1. In₂TeSe, thin (110)-oriented layer, about 9 Å thick ({100} on the underlying cubic axes): GGA-PBE electronic DOS in a window of about ±0.2 eV centered on the Fermi energy 0.433 states/eV per atom